According to r2SCAN meta-GGA, AlZnCuPt in F-43m has a formation enthalpy of -0.56 eV/atom.